Sn2CrWTe6, sheet, on the lattice of Ge2CrWTe6 by DFT (PBE) -> theoretical Eg 0.0 eV
TiP (space group Fm-3m), started as C2/m by MACE-MPA-0 (machine-learned potential) -> E_f -1.1 eV atom⁻¹; vs experimental value: TiP (P63/mmc): formation enthalpy -282.8 kJ/mol (298 K, relative to red phosphorus)
InScO3 (space group R32, No. 155) by DFT-LDA (remark: doubtful) -> harmonic mean of the directional hole effective masses 1.429 mₑ
ordered In0.75Ga0.25P0.25As0.75 (space group Pm, No. 6), under biaxial strain of +2.4% in the (100) plane by DFT (PBEsol) -> lattice constant a 5.775 Å, b lattice parameter 4.290 Å, unit cell dimension c 17.18 Å, volumetric mass density 5.227 g/cc, mean NN distance 2.535 Å, distance from indium to the closest atom in its first coordination shell 2.553 Å
rhombohedral BaTiO3 by HSEsol -> theoretical Eg (direct) 4.102 eV; vs experimental value: BaTiO3 (tetragonal, P4mm): smallest direct gap 3.13 eV (single crystal, 298 K, from k^2 extrapolation, optical absorption edge)
Cd4Al6O12S (space group I-43m, No. 217) by DFT (PBE) -> me* 0.38 mₑ
ordered Si0.5Ge0.5 (space group I-4m2, No. 119), [110] axis strained uniaxially by +3% by MACE-MPA-0 (machine-learned potential) -> volume per atom 22 Å³/atom
Ta2Si (space group I4/mcm, No. 140), under biaxial strain of +0.5% in the (001) plane by DFT (PBE) -> theoretical Eg 0.0 eV; vs experimental value: unstrained Ta2Si (I4/mcm): band gap 0 eV (metallic, no gap)
YO (space group F-43m, No. 216) by DFT (PBE) -> theoretical Eg 0.0 eV
ordered Zr0.5Ti0.5Si (space group Pmn21, No. 31) by RPBE -> mean density of states in a window of roughly ±0.2 eV centred on EF 0.297 states/eV per atom
TlFe3O6 (space group P2/c, No. 13) by PBE+U -> magnetization M 0.0 μB per atom
NaInO2 (space group R-3m, No. 166), +2% strain along [11-20], no Poisson relaxation by LAK -> me* 0.30 mₑ
ZrSiC2 (space group P3m1, No. 156), ε_biax = +2% in the (0001) plane, all other strains zero by MACE-MPA-0 (machine-learned potential) -> strain energy Es 10.49 meV/atom, ⟨σ∥⟩ (tension positive) 5.945 GPa
Li3LaPAs (space group P3m1) by DFT (PBE) -> me* 0.30 mₑ
ordered In0.6Al0.2Ga0.2As (space group Cm, No. 8), [010] axis strained uniaxially by +0.5% by DFT (PBEsol) -> volume per atom 26 Å³/atom
CuSnO2 (space group P4/nmm, No. 129) by r2SCAN meta-GGA -> mean density of states in a window of roughly ±0.2 eV centred on EF 0.356 states/eV per atom